gas-phase reaction Ru(C2H5)Cp(CO) + Si(NH2)(OSiH3)3 → RuH(NHSi(OSiH3)3)(C2H5)Cp(CO), second reactant: a molecular model of an amino group on oxide; surface modeled: silicon oxynitride by ωB97X-D3(BJ) → entropy change from separated reactants to the transition state on the singlet potential energy surface at 298 K and 1 bar -223.7 J/(mol K), zero-point energy correction to the activation enthalpy from separated reactants (singlet pathway) -0.5 kJ/mol
the gas-phase protolysis Pt(CH3)3Cp + CH3OH → Pt(CH3O)(CH3)3 + CpH by ωB97X-D3(BJ) → entropy change from separated reactants to the transition state on the singlet potential energy surface at 298 K and 1 bar -183.3 J/(mol K), zero-point energy correction to the activation enthalpy from separated reactants (singlet pathway) -2.8 kJ/mol
the gas-phase ligand exchange Si(CH3)3(N(CH3)2) + GeH4 → SiH(CH3)2(N(CH3)2) + GeH3CH3 by ωB97X-D3(BJ) → entropy change from separated reactants to the transition state on the singlet potential energy surface at 298 K and 1 bar -166.7 J/(mol K), zero-point energy correction to the activation enthalpy from separated reactants (singlet pathway) 9.1 kJ/mol
gas-phase abstraction Ru(cymene)(tmm) + F → Ru(cyclo[C(C(CH3)2)CHCHC(CH3)CHCH])(tmm) + HF, cymene: p-cymene, tmm: trimethylenemethane by ωB97X-D3(BJ) → ΔS‡(298 K, 1 bar) relative to separated reactants on the doublet surface -127.5 J/(mol K), ZPE contribution to ΔH‡ relative to the separated reactants on the doublet surface -11.5 kJ/mol
MoCl2I2 + HI → MoClI3 + HCl (gas-phase protonolysis) by ωB97X-D3(BJ) → triplet-path activation entropy from the free reactants (298 K, 1 bar) -150.8 J/(mol K), ZPE correction to ΔH‡ (triplet surface, relative to separated reactants) 0.8 kJ/mol
the gas-phase abstraction Ru(Me-amd)2(CO)2 + CH3 → Ru(CH3NC(CH2)NCH3)(Me-amd)(CO)2 + CH4, Me-amd: N,N'-dimethylacetamidinate by ωB97X-D3(BJ) → ΔS‡(298 K, 1 bar) relative to separated reactants on the doublet surface -134.1 J/(mol K), ZPE contribution to ΔH‡ relative to the separated reactants on the doublet surface -2.5 kJ/mol
VOCl3 + HCOOH → VO(HCOO)Cl2 + HCl (gas-phase protonolysis) by ωB97X-D3(BJ) → entropy change from separated reactants to the transition state on the singlet potential energy surface at 298 K and 1 bar -168.4 J/(mol K), zero-point energy correction to the activation enthalpy from separated reactants (singlet pathway) -6.9 kJ/mol
GeH3F + HF → GeH2F2 + H2 (gas-phase protonolysis) by ωB97X-D3(BJ) → entropy change from separated reactants to the transition state on the singlet potential energy surface at 298 K and 1 bar -129.7 J/(mol K), zero-point energy correction to the activation enthalpy from separated reactants (singlet pathway) -0.1 kJ/mol
gas-phase oxygen transfer Mo(EtCp)2 + N2O → MoO(EtCp)2 + N2 by ωB97X-D3(BJ) → entropy change from separated reactants to the transition state on the singlet potential energy surface at 298 K and 1 bar -182.6 J/(mol K), zero-point energy correction to the activation enthalpy from separated reactants (singlet pathway) 2.6 kJ/mol
AlCl2F + HF → AlClF2 + HCl (gas-phase protonolysis) by ωB97X-D3(BJ) → entropy change from separated reactants to the transition state on the singlet potential energy surface at 298 K and 1 bar -137.2 J/(mol K), zero-point energy correction to the activation enthalpy from separated reactants (singlet pathway) -2.8 kJ/mol
the gas-phase ligand exchange MoHCp(CO)3 + SiH3N(CH3)2 → Mo(N(CH3)2)Cp(CO)3 + SiH4 by ωB97X-D3(BJ) → entropy change from separated reactants to the transition state on the singlet potential energy surface at 298 K and 1 bar -208.9 J/(mol K), zero-point energy correction to the activation enthalpy from separated reactants (singlet pathway) 4.1 kJ/mol